Crystal; Space group; System; Theory; Result
CsBiF₄; R-3m, rhombohedral; +2.25% shear deformation between [0001] and [1-100]; r2SCAN; "energy relative to the unstrained cell 0.645 meV/atom; shear stress 0.448 GPa"
cubic perovskite LaAlO₃; -; ε = +1.6% along [111], all other strain components zero; PET-OMat-S (machine-learned potential); "energy relative to the unstrained cell 3.348 meV/atom; uniaxial stress, positive in tension 5.954 GPa"
Co4GeSi3; R3; +2% uniaxial strain along [11-20]; r2SCAN; "energy relative to the unstrained cell 3.933 meV/atom; uniaxial stress, positive in tension 5.740 GPa"
WMoS₄; -; sheet, -1.5% in-plane uniaxial strain perpendicular to the shortest lattice vector; Stillinger-Weber (force field); "energy relative to the unstrained cell 2.200 meV/atom; uniaxial stress, positive in tension -1.674 N/m"